When cubic HfMo2 (Fd-3m) is calculated with optB88-vdW, the magnetization M is 0.00 Bohr magnetons per atom. When fluorite-type lanthanum dihydride is calculated with r2SCAN+rVV10, the magnetization M is 0.00 Bohr magnetons per atom.